gas-phase reaction PMe2(vinyl) → PMe2 + vinyl / PBE0-D3(BJ) / P-C distance to the leaving ligand in the reactant 1.808 Å / total Wiberg-Mayer bond order to the leaving ligand 1.00 / relaxed force constant of the bond that breaks 306 N/m / Bader charge on the leaving ligand in the reactant -0.61 e / electronic dissociation energy to unrelaxed fragments 373 kJ/mol
gas-phase reaction PMe2Et → PMe2 + Et / PBE0-D3(BJ) / P-C distance to the leaving ligand in the reactant 1.847 Å / total Wiberg-Mayer bond order to the leaving ligand 0.96 / relaxed force constant of the bond that breaks 279 N/m / Bader charge on the leaving ligand in the reactant -0.50 e / electronic dissociation energy to unrelaxed fragments 337 kJ/mol
gas-phase reaction PMe2(CF3) → PMe2 + CF3 / PBE0-D3(BJ) / P-C distance to the leaving ligand in the reactant 1.881 Å / total Wiberg-Mayer bond order to the leaving ligand 0.89 / relaxed force constant of the bond that breaks 267 N/m / Bader charge on the leaving ligand in the reactant -0.63 e / electronic dissociation energy to unrelaxed fragments 331 kJ/mol